{"compound": "rhombohedral Ba7Al(BO3)6", "space_group": "R-3", "method": "r2SCAN meta-GGA", "volume [Å³ per atom]": 14.6}